Computed values

Th3In5 (No. 63)
functional: DFT-r2SCAN
C11: 127 GPa
C12: 53.2 GPa
C13: 50.6 GPa
C22: 127 GPa
C23: 54.3 GPa
C33: 132 GPa